First-principles data

We ran r2SCAN on a Ga atom (bonded to 4 O; 3.01 Å from the defect) at an O vacancy holding one H (charge +1; as H on metal; the missing O was bonded to 1 Ga and 2 Zn; nearest metals Ga at 1.9 Å, Zn at 2.1 Å, Zn at 2.2 Å, Zn at 3.0 Å and Ga at 3.0 Å) in amorphous InGaZnO4 with a low mass density of 5.24 g cm⁻³ (remark: not checked against measurements; a learned potential made the glass; includes a lasting rearrangement of the glass; without the cell's charged background, about 0.2 eV higher per unit of positive charge; with the core hole its sign may differ) and found that its initial-state Ga 1s core-level binding energy shift relative to the Ga average in the defect-free film is 0.02 eV and its initial-state contribution to the Ga 1s binding energy shift, referenced to the same atom with no defect present is 0.23 eV.